Computed values

compound; space group; case; theory; remark; surface formation energy [J m⁻²]
tetragonal VTlK₂Se₄; I4̄2m, No. 121; (001) slab, 7.6 Å thick; PET-OMat-S (machine-learned potential); -; 0.12
RbHS; P21/m; (010) surface, 10.1 Å film; PBEsol; -; 0.20
tetragonal Au₆NiPd; I4/mmm, No. 139; (100) slab, 6.0 Å thick; HISS; doubtful: it includes the strain energy of another functional's geometry; 0.69
NbV2Mo; P4/mmm; (110) surface, 8.7 Å film; MS-B86bl; doubtful: it includes the strain energy of another functional's geometry; 2.52
tetragonal Zr₂Ge; I4/mcm, No. 140; (101) slab, 10.4 Å thick; HSE06; doubtful: it includes the strain energy of another functional's geometry; 2.01
orthorhombic AuCa₂N; Cmcm, No. 63; (110) slab, 6.8 Å thick; PBEsol; -; 1.08
CrRh3; P63/mmc; (0001) surface, 6.3 Å film; PBEsol; -; 2.68
trigonal AlLaSi₂; P3̄m1, No. 164; (112̄0) slab, 10.4 Å thick; HISS+SOC; doubtful: it includes the strain energy of another functional's geometry; 0.98